orthorhombic perovskite strontium hafnium oxide [Pnma, No. 62], Mg at the Hf position, 1 in 8 by r2SCAN => energy of substitution 8.36 eV
ScTaO4 [Cmmm] by evGW@r²SCAN => calculated band gap 4.76 eV